Simulation summary

Calculations on Si3GeC2 (Pm) with PW91 (remark: doubtful: it includes the strain energy of another functional's geometry) yield an energy of mixing from SiGe and SiC in the Pm structure of 33.06 meV/atom.